DFT results

HSE06@PBE gives Cd1 O2 Sn1 (space group P4mm) a calculated E_g^dir of 1.457 eV.